Interstitial Ti in wurtzite CdS (P63mc) was studied in r2SCAN+rVV10, where its Bader charge of the Ti atom in charge state +3 equals 1.70 e, its Bader charge of the Ti atom in charge state +2 equals 1.42 e and its Bader charge of the Ti atom in charge state +1 equals 1.27 e.
An O atom (bonded to 1 In, 1 Ga and 2 Zn; 2.72 Å from the defect) at an O vacancy holding one H (charge +1; as H on metal; the missing O was bonded to 2 In, 1 Ga and 1 Zn; nearest metals Zn at 2.0 Å, In at 2.1 Å, Ga at 2.3 Å, In at 2.5 Å and Zn at 3.2 Å) in amorphous indium gallium zinc oxide with an atomic ratio of In:Ga:Zn = 3:1:2 was studied in DFT-r2SCAN (remark: not checked against measurements; a learned potential made the glass; without the cell's charged background, about 0.2 eV higher per unit of positive charge; with the core hole its sign may differ), where its O 1s XPS binding energy shift (initial-state approximation) referenced to the mean of all O sites in the defect-free film equals 0.27 eV and its initial-state O 1s core-level binding energy shift relative to the same atom in the defect-free structure equals 0.04 eV.